low-density amorphous InGaZnO₄ (4.75 g/cm³), O atom (bonded to 1 In and 2 Ga; 3.35 Å from the defect) at an O vacancy (charge 0; the missing O was bonded to 2 In, 1 Ga and 1 Zn; nearest metals Zn at 1.8 Å, Ga at 1.9 Å, In at 2.6 Å, In at 2.6 Å and Ga at 3.3 Å) | LAK on r²SCAN geometries (remark: such values missed their lab check; a learned potential made the glass) | ¹⁷O C_Q: 3.13 MHz